Computed values

## Mg14MnVO16 (P4/mmm)
r²SCAN+U and HSE06 results
max. polar LO freq.: 707 cm^-1

## LaAgO3 (Pbcm)
DFT-r2SCAN results
max. polar LO freq.: 648 cm^-1

## SrBON (P21/c)
DFT-r2SCAN results
max. polar LO freq.: 1345 cm^-1

## MgTi4O8 (P1)
r²SCAN+U and HSE06 results
max. polar LO freq.: 846 cm^-1

## Ca6TeSe5 (C2/m)
r²SCAN and r²SCAN+rVV10 results
max. polar LO freq.: 264 cm^-1

## AgB3O5 (Pna21)
DFT-r2SCAN results
max. polar LO freq.: 1485 cm^-1

## K2HAsO4·6H2O (Cc)
DFT-r2SCAN results
max. polar LO freq.: 3579 cm^-1

## SrCaMgSi2O7 (P21)
DFT-r2SCAN results
max. polar LO freq.: 1086 cm^-1

## Cs2PdAs2 (Cmcm)
r²SCAN and r²SCAN+rVV10 results
max. polar LO freq.: 288 cm^-1

## YNb3S6 (P63/mcm)
DFT-r2SCAN results
max. polar LO freq.: 427 cm^-1

## Er3BeCrS7 (P63)
r²SCAN and PBEsol+U results
max. polar LO freq.: 554 cm^-1

## Ba3MnSn2O9 (P-3m1)
r²SCAN+U and HSE06 results
max. polar LO freq.: 760 cm^-1

## gadolinium disulfide (P21/c)
r²SCAN and PBEsol results
max. polar LO freq.: 302 cm^-1

## TaFeRuGa (F-43m)
DFT-r2SCAN results
max. polar LO freq.: 286 cm^-1

## BaAlRuO6 (P312)
r²SCAN and HSE06 results
max. polar LO freq.: 748 cm^-1

## NaSr3RuO6 (R-3c)
r²SCAN and HSE06 results
max. polar LO freq.: 655 cm^-1

## 3R-Lu2CCl2
r²SCAN and r²SCAN+rVV10 results
max. polar LO freq.: 590 cm^-1

## ZnTiF6 (R-3)
DFT-r2SCAN results
max. polar LO freq.: 716 cm^-1

## monoclinic sodium antimony disulfide
DFT-r2SCAN results
max. polar LO freq.: 342 cm^-1

## half-Heusler ScPdBi
DFT-r2SCAN results
max. polar LO freq.: 205 cm^-1

## Sr(BF4)2 (P-3m1)
r²SCAN and r²SCAN+rVV10 results
max. polar LO freq.: 1248 cm^-1

## W2MoTe2Se4 (P3m1)
r²SCAN and r²SCAN+rVV10 results
max. polar LO freq.: 303 cm^-1

## Nb2FeNiSn2 (I-42d)
DFT-r2SCAN results
max. polar LO freq.: 323 cm^-1

## CrSb(PO4)2 (P21/m)
r²SCAN+U and HSE06 results
max. polar LO freq.: 1315 cm^-1

## CaHfSi2O7 (C2)
DFT-r2SCAN results
max. polar LO freq.: 1097 cm^-1

## RbAuI3 (C2/m)
r²SCAN and r²SCAN+rVV10 results
max. polar LO freq.: 195 cm^-1

## CaCu2F8 (I422)
DFT-r2SCAN results
max. polar LO freq.: 709 cm^-1

## ordered Mg0.5Cd0.5Se (P-4m2)
r²SCAN and r²SCAN+rVV10 results
max. polar LO freq.: 323 cm^-1

## MgMnGa4Se8 (P-4)
r²SCAN+rVV10 and HSE06 results
max. polar LO freq.: 317 cm^-1

## K3WO(SH)S3 (Pmn21)
r²SCAN and r²SCAN+rVV10 results
max. polar LO freq.: 2634 cm^-1

## manganese(II) thiocyanate (C2/m)
r²SCAN+rVV10 and HSE06 results
max. polar LO freq.: 2202 cm^-1

## barium metaniobate (C2221)
DFT-r2SCAN results
max. polar LO freq.: 901 cm^-1